At the rev-vdW-DF2 level, adsorbed MoBr2 on tetragonal MoSi2(112) (Si termination, 12.1 O/nm² preadsorbed) (A = 1.24 nm²) (remark: the surface itself rearranges; a bond is so stretched that an adsorbate may be little more than its pieces; the layer has a lower arrangement that the search missed; may include a further rebuilding of the surface) shows a nearest surface Si distance from adsorbate Mo of 2.45 angstrom, a shortest adsorbate-surface Mo-Mo bond length of 2.78 angstrom, a nearest surface Si distance from adsorbate Br of 2.26 angstrom and an adsorbate Mo–Br bond length of 2.44 angstrom.